## amorphous InGaO_x (In/Ga = 3/1), In atom (neighbours O at 2.07, 2.11, 2.14 and 2.34 Å; H at 1.73 Å; nearest metal In at 3.45 Å; 1.73 Å from the defect) at interstitial H (charge -1; as H on metal; nearest metals In at 1.7 Å, In at 2.0 Å, In at 3.0 Å, In at 3.3 Å and In at 3.4 Å)
DFT (r2SCAN) results
remark: not checked against measurements; a learned potential made the glass; usually not the lowest form at this charge; without the cell's charged background, about 0.2 eV higher per unit of positive charge; with the core hole its sign may differ
initial-state ΔBE(In 1s) vs. the In mean in the defect-free film: -0.01 eV
initial-state indium 1s core-electron binding energy minus that of the same atom without the defect: -0.53 eV